Compound, Symmetry, System, Theory, DOS within ~0.2 eV of E_F [states/eV per atom]
ordered Zr0.25Ti0.75N, R-3m, -1.5% biaxial strain in the (0001) plane, DFT (LDA), 0.393